Simulation summary

compound; space group; functional; mean Bader charge on barium atoms [e]; mean Bader charge on arsenic atoms [e]; mean Bader charge on oxygen atoms [e]; mean Bader charge on chlorine atoms [e]
Ba3AsOCl; P2_1/m; r2SCAN+rVV10; 1.38; -1.83; -1.43; -0.87